First-principles data

Within bond-order (force field), cubic CdSe (F-43m) is found to have a B$_0$ of 53 GPa. In experiments on CdSe (P63mc), the bulk modulus is 53.2 GPa (ultrasonics).